DFT results

At the binary-encounter-Bethe (BEB) theory on Hartree-Fock orbitals with an ωB97M-V threshold level, gaseous WH2Cl (name: chlorodihydridotungsten) (remark: not checked against measurements; Hartree-Fock's electronic state may differ from DFT's) shows a peak total electron-impact ionization cross section of 9.16 Å² and an electron energy at the peak of the ionization cross section of 68 eV.
At the binary-encounter-Bethe (BEB) theory on Hartree-Fock orbitals with an ωB97M-V threshold level, gaseous AlMeI2 (name: diiodo(methyl)aluminium) (remark: not checked against measurements) shows a peak total electron-impact ionization cross section of 16.1 Å² and an electron energy at the peak of the ionization cross section of 56 eV.
At the binary-encounter-Bethe (BEB) theory on Hartree-Fock orbitals with an ωB97M-V threshold level, gaseous W(NtBu)(NMe2)2 (name: (tert-butylimido)bis(dimethylamido)tungsten) (remark: not checked against measurements; Hartree-Fock's electronic state may differ from DFT's) shows a peak total electron-impact ionization cross section of 34.0 Å² and an electron energy at the peak of the ionization cross section of 74 eV.
According to binary-encounter-Bethe (BEB) theory on Hartree-Fock orbitals with an ωB97M-V threshold, gaseous AlH(NEt2) (name: (diethylamido)hydridoaluminium) (remark: not checked against measurements) has a peak total electron-impact ionization cross section of 16.6 Å² and an electron energy at the peak of the ionization cross section of 70 eV.